Simulation summary

Compound, Space group, Method, D_calc [g/cm3], ΔE vs. competing phases [meV atom⁻¹], Cohesive energy Ec [eV/atom]
chalcopyrite BeGeP₂, -, r²SCAN+rVV10, 3.44, -41, 4.10
KBa₃AgHgBi₂, Pmm2, r²SCAN+rVV10, 6.72, 74, 2.83